First-principles data

With AM05, we obtain for Ba5OSb2Se [P4/mmm] a lowest zone-centre optic mode frequency (negative when imaginary) of -82.74 1/cm.